According to AM05, an ultrathin sheet of LiVI4 (remark: not the ground state) has a total magnetic moment per atom of 0.00 Bohr magnetons per atom. According to GGA-PBE, BaCuFeAs2 (#22) (constrained to the BaAgFeAs2 lattice) has a total magnetic moment per atom of 0.00 Bohr magnetons per atom. According to LDA, α-Cr2O3 (uniaxial ε_[0001] = -2.25%, ε⊥ = 0) has a total magnetic moment per atom of 0.00 Bohr magnetons per atom. According to WC, Bh CoPt (P-6m2) (at 4 GPa) has a total magnetic moment per atom of 1.09 Bohr magnetons per atom. In the lab, CoPt (tetragonal, P4/mmm) at ambient pressure shows a saturation moment per atom of 1.18 μB. At the optB86b-vdW level, V2STe2 (#187) (spins antiparallel between neighbouring (11-20) planes) shows a total magnetic moment per atom of 0.00 Bohr magnetons per atom. According to LDA, CrMnV2O8 (#12) ((001) in-plane biaxial strain of +0.5%) has a total magnetic moment per atom of 0.57 Bohr magnetons per atom. According to LDA, ordered MnSe0.25Te0.75 (#25) (shear strain of +5.4% between the [100] and [001] directions) has a total magnetic moment per atom of 0.00 Bohr magnetons per atom. According to GGA-PBEsol, Mn3InC (#221) has a total magnetic moment per atom of 0.86 Bohr magnetons per atom.